crystal	system	method	remark	stable defect charge with Fermi energy at the valence band top of β-Ga2O3 [e]	stable charge with the Fermi level at the CBM of β-Ga2O3 [e]
H interstitial near the a-SiO2/β-Ga2O3(010) interface	0.0 Å into the β-Ga2O3 from interface 2, bonded to 1 O at charge +1, bonded to 1 Ga at charge -1	TASK	one site in one model; shallow levels aren't counted	1	-1
an O vacancy with added S near the interface of amorphous Al2O3 on β-Ga2O3(-201)	1.1 Å into the amorphous Al2O3 from interface 1	TASK	one site in one model; shallow levels aren't counted; the passivant doesn't stay bonded at the defect; includes a wider rearrangement of the stack; a more oxidized form may be more stable; its depth differs with its charge	6	0.00